Calculated properties

We ran PBEsol+D3(BJ) on SrCsCO3F [P-6m2] (biaxially strained by +0.75% in the (11-20) plane) and found that its theoretical E_g (direct) is 4.441 eV. In the lab, C (Fd-3m) shows a smallest direct gap of 7.3 eV (diamond, 298 K). When C [Fd-3m] is calculated with HSE06, the theoretical E_g (direct) is 6.997 eV. When AgSbTe [C2/c] is calculated with PBEsol, the theoretical E_g (direct) is 0.481 eV. We ran BEEF-vdW on Li3RbCsBr5 [Cm] and found that its theoretical E_g (direct) is 4.480 eV. When Sn2Ge2SSe3 [Pm] (biaxially strained by +1% in the (001) plane) is calculated with HSE06, the theoretical E_g (direct) is 1.539 eV. We ran HSE06 on ZnBe3Se4 [P-43m] (biaxially strained by +0.5% in the (110) plane) and found that its theoretical E_g (direct) is 3.562 eV. We ran HSE06 on Sc2GeTe4 [C2/m] and found that its theoretical E_g (direct) is 1.168 eV. When In2Al2PAsSb2 [Fmm2] (uniaxial ε_[100] = +2%, ε_⊥ = 0) is calculated with r²SCAN, the theoretical E_g (direct) is 0.674 eV. When layered hexagonal MoMgN2 (+4.5% (10-10) biaxial strain, out-of-plane dimension fixed) is calculated with r²SCAN, the theoretical E_g (direct) is 1.640 eV. We ran HSEsol on Cd4SSeTe2 [Cm] and found that its theoretical E_g (direct) is 0.899 eV, its m_h* (harmonic average over directions) is 0.234 m0, its shear modulus (VRH average) is 16.36 GPa, its E_VRH is 44.28 GPa, its Poisson's ratio from the Hill-averaged bulk and shear moduli is 0.353 and its aggregate compressional wave velocity V_P is 3.569 km/s. In the lab, unstrained Ca2Sn (PbCl2 type, Pnma) shows a band gap of 0.9 eV. We ran DD-RSH-CAM on cubic Ca2Sn [Fm-3m] (+2% uniaxial strain along [001], other dimensions held) and found that its theoretical E_g (direct) is 1.094 eV. When AlGaN2 [R3m] (+1.6% biaxial strain in the (0001) plane) is calculated with vdW-DF-C09, the theoretical E_g (direct) is 2.422 eV.